free-standing (110) slab of tetragonal (P42/nmc) Hf<sub>0.5</sub>Zr<sub>0.5</sub>O<sub>2</sub> with 6 cation layers, 4 H<sub>2</sub>O adsorbed on each side of the slab per 26 Å² cell, Hf and Zr on alternating planes, indexed to a 3.6 × 3.6 × 5.2 Å bulk cell by r2SCAN+rVV10 (remark: not checked against measurements) -> tensile surface stress along the 5.06 Å in-plane lattice vector (compression negative) -0.72 N/m, diagonal component of the surface stress tensor perpendicular to the 5.06 Å lattice vector (tension taken as positive) 0.47 N/m, shear surface stress abs(f<sub>12</sub>) (axis 1 along the 5.06 Å lattice vector) 0.01 N/m